- Hf2Co5AlB2 (space group P4/mbm): r2SCAN μ_0M 0.15 T, Fermi-level spin polarization 61 %